First-principles data

## CH<sub>2</sub>CH(CH<sub>2</sub>)O* → CH<sub>2</sub>CHCH<sub>2</sub>* + O* on Ir(100)
rev-vdW-DF2 results
remark: not checked against measurements
reaction energy (each species adsorbed separately): -0.24 eV

## bare Au(111) following fluorine adsorption, 27.5 × 10¹⁴ cm⁻² F added, surface area of 0.87 nm² per cell
r2SCAN+rVV10 results
remark: a rebuilt layer, which a real surface needn't reach; from a provisional projection
mean F-Au ICOHP (added F bonded to 2 Au): -2.04 eV
mean F-Au bond order ICOBI (added F bonded to 2 Au): 0.27

## the reaction Al(CH3CH(CH2)CH3)3Cl* + Co(tmeda)Cl* → Co(CH3CH(CH2)CH3)(tmeda)Cl* + Al(CH3CH(CH2)CH3)2Cl* on Al/Co-terminated CoAl(110), tmeda: tetramethylethylenediamine
harmonic transition-state theory on rev-vdW-DF2 results
remark: this method missed its lab check on barriers; only an estimate, as no saddle converged
log10 of the forward rate constant in s⁻¹ (200 °C, per site at unit coverages): -9.6
log10 of the forward rate constant in s⁻¹ (300 °C, per site at unit coverages): -5.8
log10 of the forward rate constant in s⁻¹ (400 °C, per site at unit coverages): -3.1

## GaAl<sub>7</sub>N<sub>8</sub> in Cm, Ca incorporated on the Ga sublattice (CaGa), alloy with ordered site occupancies
HSE06 hybrid DFT results
distance from the Ca atom to its nearest neighbour, N (charge +1): 2.16 Å
displacement of the Ca atom from the lattice site (charge +1): 0.15 Å
distance from the Ca atom to its nearest neighbour, N (charge 0): 2.17 Å
displacement of the Ca atom from the lattice site (charge 0): 0.13 Å
distance from the Ca atom to its nearest neighbour, N (charge -1): 2.17 Å
displacement of the Ca atom from the lattice site (charge -1): 0.05 Å

## initially bare GaN(10-10), after adsorbing 6.1 HBr per nm², 0.99 nm² cell
r2SCAN+rVV10 results
remark: from a provisional projection
mean ICOHP of the intact back bonds to Ga before the modification (surface N bonded to 1 H of the added atoms): -7.05 eV
mean ICOHP of the intact back bonds to Ga after the modification (surface N bonded to 1 H of the added atoms): -5.64 eV

## titanium monosilicide in Pnma, W incorporated on the Ti sublattice (WTi), element-rich limits at μ<sub>i</sub> = μ<sub>i</sub>(pure element) or where a vacancy formation energy reaches zero, other compounds neglected
r2SCAN meta-GGA results
remark: not checked against measurements
solution energy (Ti-rich, W from bulk W): 1.54 eV
solution energy (Si-rich, W from bulk W): -0.07 eV

## CuAu-ordered GaAlAs<sub>2</sub>, vanadium incorporated on the Ga sublattice, ordered alloy, chemical potentials referenced to the elemental phases
rev-vdW-DF2 with HSE06 band edges results
remark: not checked against measurements
formation energy with Fermi level in mid gap: 1.31 eV
most stable charge with Fermi level in mid gap: 0.00 e

## gas-phase ion-pair formation e⁻ + HfBr(NMe2)2 → HfBr(NMe2)⁻ + NMe2⁺ (rearranged) + e⁻
ωB97M-V//ωB97X-D3(BJ) results
remark: not checked against measurements
thermochemical threshold energy at 0 K: 8.94 eV

## layered hexagonal Al<sub>0.75</sub>Sc<sub>0.25</sub>N alloyed with Zn and Zr (8.33% and 8.33% of the cation sublattice, respectively), flat layers imposed, 0 GPa, Al<sub>28</sub>Sc<sub>12</sub>Zr<sub>4</sub>Zn<sub>4</sub>N<sub>48</sub> quasirandom supercell, single configuration
r2SCAN+rVV10 results
effective coordination number of Al: 4.4
mean bond length of Al: 1.968 Å
effective coordination number of Zr: 4.7
mean bond length of Zr: 2.097 Å
effective coordination number of Sc: 4.8
mean bond length of Sc: 2.116 Å

## monoclinic zirconia, C–Y complex (CO–YZr), charge 0, spin 1/2, on the O site with 3 Zr at a mean 2.09 Å, about C1 symmetry, nucleus: Zr with 7 O at 2.04 to 2.28 Å, 3.17 Å from the atom with the most spin
DD-PBE0 on HSE06 geometries results
remark: the isotropic part lacks core polarization
axial ⁹¹Zr hyperfine coupling b (A∥ = a + 2b): -2.04 MHz

## hafnium nitride in Fm-3m, suspended (100)-oriented film, 2.93 nm in thickness,, number of atomic layers N = 13
PBEsol on rescaled r2SCAN geometries results
remark: this method missed its lab check on elements' work functions
work function: 2.36 eV

## InGaZnO4 in P2/m, Si on Ga's site next to a vacancy of In, with its cations ordered, on the In site with 6 O neighbours at a mean 2.19 Å, net spin 1 μB at charge -1 and 0 μB at charge -2
HISS + one-dimensional multiphonon theory with HSE06 coupling results
remark: such values missed their lab check badly, and real capture can be far faster
direct multiphonon capture cross-section at 300 K (electron capture at charge -1): 1e-18 cm²